First-principles data

According to DD-PBE0 + transition-state theory with r2SCAN prefactors, H interstitial in low-density amorphous InGaZnO4 (5.24 g/cm³) (simulation cell of 168 atoms, sample ID 3) (remark: a learned potential made the glass; the activation energy is too high, to judge by measurements) has an activation energy Ea for diffusion of the defect with charge +1 between 100 and 400 °C of 1.21 eV and a log10 of the diffusion pre-exponential factor D0 in cm²/s, charge state +1, 100 to 400 °C of -2.4. According to DD-PBE0 + transition-state theory with r2SCAN prefactors, a-In-Ga-O (In:Ga = 2:1) containing an H_i defect (sample mean) (remark: a learned potential made the glass; the activation energy is too high, to judge by measurements) has an activation energy Ea for diffusion of the defect with charge +1 between 100 and 400 °C of 1.31 eV.